DFT results

At the TM level, Pb₆S₅ in No. 12 (remark: doubtful: it includes the strain energy of another functional's geometry) shows an E_f of -0.5 eV atom⁻¹.